{"formula": "monoclinic Li₃TlO₃", "sg": "Cm, No. 8", "xc": "a learned potential, on a structure that the potential relaxed and DFT didn't", "equilibrium volume V_0 from ML force field relaxation only (no DFT relaxation) [Å³/atom]": 11.43, "E_f (MLIP energy and geometry, not DFT-relaxed) [eV per atom]": -1.581, "MLIP energy above competing phases (MLIP-relaxed structure, no DFT relaxation) [meV/atom]": 88}